pyrrole adsorbed on bare RuO2(110), coverage 0.85 per nm², intact by vdW-DF2 → shortest bond from adsorbate C to surface O 1.39 angstrom
trifluoroacetylacetone (enol) adsorbed on Ir(111), with a quarter layer of O in fcc hollows (2×2), molecular adsorption, coverage 0.98 nm⁻² by rev-vdW-DF2 (remark: a bond of the surface opens) → shortest bond from adsorbate C to surface O 1.33 angstrom
CO adsorbed on bare α-MoO3(010), coverage 0.77 per nm², intact by r²SCAN+rVV10 (remark: electrons probably enter the slab's conduction band, so it's sensitive to the cell and method; at best metastable, as a reacted form is lower in r2SCAN+rVV10; a bond of the surface opens) → shortest bond from adsorbate C to surface O 1.19 angstrom, largest change in carbon-oxygen bond length on adsorption 0.012 angstrom
CH₃-adsorbed hydroxylated anatase TiO₂ (001) surface, 4.7 terminal OH groups/nm², molecular adsorption, coverage 0.78 nm⁻² by r²SCAN+rVV10 (remark: a self-trapped state could be lower; the gap nearly closes, so it's sensitive to the cell and method; the real surface's reconstruction is left out) → shortest bond from adsorbate C to surface O 1.44 angstrom, largest change in carbon-hydrogen bond length on adsorption 0.012 angstrom